Computed values

Crystal	Symmetry	Theory	Result
tetragonal LiSrPd	P4/nmm	r2SCAN	ε<sub>1</sub> at 633 nm -3.0; ε″(633 nm) 11
ScRh3	I4/mmm	r2SCAN	N_3d(E<sub>F</sub>) of Sc in states/(eV·Sc atom) 0.23; N_4d(E<sub>F</sub>) of Rh in states/(eV·Rh atom) 0.75